DFT results

Within RPBE on rescaled r²SCAN geometries, a free-standing [0001] NW (diameter 1.18 nm) of molybdenum phosphide (MoP) (space group P-6m2) (24 atoms/cell, cell formula Mo12P12) (remark: this method missed its lab check on elements' work functions) is found to have a work function of 4.50 eV.
The reaction PH3(g) + H* → PH2* + H2(g) (exchange with a surface group; the two bonds swap partners) at a surface Si atom at a step's edge on hydrogen-terminated Si(001)-2×1 surface with SB steps in the non-rebonded configuration (slab model with a 4.73 nm² lateral cell) was studied in ωB97M-V//r²SCAN+rVV10 with a CCSD(T) cluster correction (remark: not checked against measurements), where its adsorption energy before reaction (negative if bound) equals -0.26 eV, its reaction energy (from the separated reactants to the separated products) equals -0.09 eV, its reaction energy (from the separated reactants to the adsorbed products, before desorption) equals -0.14 eV and its desorption energy of the gaseous product equals 0.05 eV.
An O atom (bonded to 3 In and 1 Zn; 2.74 Å from the defect) at an O vacancy holding one H (charge -1; as H on metal; the missing O was bonded to 2 In and 2 Zn; nearest metals In at 1.7 Å, Zn at 1.8 Å, In at 2.1 Å, Zn at 2.3 Å and Ga at 3.4 Å) in low-density a-InGaZnO4 model with ρ = 5.24 g·cm⁻³ was studied in r2SCAN (remark: such values missed their lab check; a learned potential made the glass; it may ionize in a larger cell; metals trap two of the electrons, and in HSE06 such forms are almost never as stable as charge +1), where its quadrupole coupling C_Q of ¹⁷O equals 1.87 MHz and its field-gradient asymmetry η equals 0.83.
Within HSE06, a Li-for-Ti substitution in anatase titanium dioxide (remark: this charge state isn't settled) is found to have a distance from the Li atom to its nearest neighbour, O (charge -3) of 2.02 Å and a displacement of the Li atom from the lattice site (charge -3) of 0.01 Å.